Calculations on the 197Au Mössbauer spectrum of Ca2Pt2Au in Immm with DFT-r2SCAN yield a quadrupole splitting ΔE_Q of Au of 3.64 mm/s, a zz component of the Au electric-field-gradient tensor in its principal axis system of 32.4 ×10²¹ V/m² and a η_Q(Au) of 0.62.
With DFT-r2SCAN, we obtain for Au-197 Moessbauer spectrometry of monoclinic AuPtPd2Ba8 in P2/m a quadrupole splitting ΔE_Q of Au of 1.11 mm/s, a zz component of the Au electric-field-gradient tensor in its principal axis system of 10.3 ×10²¹ V/m² and a η_Q(Au) of 0.31.
With DFT-r2SCAN, we obtain for Ir-193 Moessbauer spectrometry of orthorhombic GaIrYLa in Amm2 a quadrupole splitting ΔE_Q of Ir of -5.61 mm/s, a zz component of the Ir electric-field-gradient tensor in its principal axis system of -35.0 ×10²¹ V/m² and a η_Q(Ir) of 0.49.
With DFT-r2SCAN, we obtain for Ir-193 Moessbauer spectrometry of monoclinic Bi2IrMg8 in C2/m a quadrupole splitting ΔE_Q of Ir of 0.35 mm/s, a zz component of the Ir electric-field-gradient tensor in its principal axis system of 2.28 ×10²¹ V/m² and a η_Q(Ir) of 0.10.
With DFT-r2SCAN, we obtain for Ir-193 Moessbauer spectrometry of monoclinic Ir2RhNi2 in C2/m a quadrupole splitting ΔE_Q of Ir of 0.51 mm/s, a zz component of the Ir electric-field-gradient tensor in its principal axis system of 2.93 ×10²¹ V/m² and a η_Q(Ir) of 0.91.
With DFT-r2SCAN, we obtain for Au-197 Moessbauer spectrometry of tetragonal GaZnAu2Y in I-4m2 a quadrupole splitting ΔE_Q of Au of -2.28 mm/s, a zz component of the Au electric-field-gradient tensor in its principal axis system of -21.5 ×10²¹ V/m² and a η_Q(Au) of 0.04.
Calculations on the 197Au Mössbauer spectrum of Cs2AuBrF8 in Immm with DFT-r2SCAN yield a quadrupole splitting ΔE_Q of Au of -1.61 mm/s, a zz component of the Au electric-field-gradient tensor in its principal axis system of -14.9 ×10²¹ V/m² and a η_Q(Au) of 0.32.
With DFT-r2SCAN, we obtain for Ir-193 Moessbauer spectrometry of rhombohedral SnIrHf6 in R-3 a quadrupole splitting ΔE_Q of Ir of -1.81 mm/s, a zz component of the Ir electric-field-gradient tensor in its principal axis system of -11.7 ×10²¹ V/m² and a η_Q(Ir) of 0.00.